Compound  Case  Method  Remark  Core-level B 1s binding energy (from the vacuum level of the adsorbate-free surface, calibrated to one measured line) [eV]
fluorinated wurtzite ZnO(10-10), with 11.9 F per nm²  B atom (in B2H6; bonded to 4 H) of reacted B2H6 (rearranged), coverage 0.75 per nm²  r2SCAN ΔSCF on r2SCAN+rVV10 geometries  its lab check passed, but had no case like this; the surface is metastable, as it has a lower form; other products may be lower  194.85
pristine α-Al$_{2}$O$_{3}$(0001)  B atom (bonded to 3 C, and to O of the surface) of intact adsorbed BMe3, adsorbed at an areal density of 0.73/nm²  r2SCAN ΔSCF on r2SCAN+rVV10 geometries  its lab check passed, but had no case like this  195.12
F-terminated Si(111) (one F per top-layer Si atom)  B atom (in BCl2; bonded to 2 Cl, and to F of the surface) of reacted BCl3 (split into BCl2F (with F from the slab, with no bond to the surface) and Cl (on Si)), adsorbed at an areal density of 0.87/nm²  PBEsol ΔSCF on r2SCAN+rVV10 geometries  its lab check passed, but had no case like this; an idealized termination; other products may be lower  199.80